Simulation summary

| Formula | Symmetry | System | Functional | Remark | Result |
|---|---|---|---|---|---|
| Al<sub>2</sub>TiBi<sub>3</sub>O<sub>9</sub> | P-3m1 | - | r2SCAN | - | volume 11.2 Å³ per atom |
| Cu<sub>4</sub>MnS<sub>5</sub> | I-4 | - | PBEsol | doubtful: the smearing may have much effect on the result | net spin moment 0.10 μ_B/atom |
| AgAlF<sub>6</sub> | R-3 | -2% uniaxial strain along [0001] | PET-OMAD-S (machine-learned potential) | - | volume 12.1 Å³ per atom |
| dimolybdenum trisulfide | P2<sub>1</sub>/m | +0.5% uniaxial strain along [010] | GFN1-xTB (tight binding) | doubtful: it relaxed to a cell whose proportions differ from the given one's by over 8% | near-Fermi-level density of states (DOS, window half-width ≈ 0.2 eV) 0.273 states/eV per atom; E(ε) − E(0) 0.061 meV atom⁻¹; uniaxial stress (+ tensile, − compressive) 0.525 GPa |